Computed values

Q: What does DFT (r2SCAN) give for Ag3VSe4 (P-43m)?
A: The hole conductivity effective mass (directional harmonic mean) is 0.628 m0.

Task: estimate the DFT (r2SCAN) result for KLiBe2Sb2 (P-3m1).
Answer: hole conductivity effective mass (directional harmonic mean) 0.288 m0

Q: What does DFT (r2SCAN) give for Mg4Zn4Se3S5 (P1)?
A: The hole conductivity effective mass (directional harmonic mean) is 0.572 m0, the frequency of the highest optical mode at Γ in the computed cell is 357.4 1/cm and the enthalpy of mixing ΔH_mix from the Pna21 end members MgZnS2 and MgZnSe2 is 2.126 meV/atom.

Q: What does SG4 give for Mg2SiGeAs4 (I-4)?
A: The hole conductivity effective mass (directional harmonic mean) is 0.199 m0, the polycrystalline shear modulus in the Voigt-Reuss-Hill approximation is 24.15 GPa, the modulus of elasticity (Hill average) is 63.92 GPa, the C11 is 93.68 GPa and the C12 is 46.23 GPa.